First-principles data

At the r2SCAN-L level, monoclinic ReWMoS5Te [Cm] (remark: doubtful: it includes the strain energy of another functional's geometry) shows an alloy formation enthalpy from the Cm parent compounds Mo2ReS5Te and W2ReS5Te of -7.405 meV per atom.